Calculations on monoclinic RbNaZrTe3 (C2/c) with r2SCAN+rVV10 yield a formation energy from the elements of -1.1 eV atom⁻¹.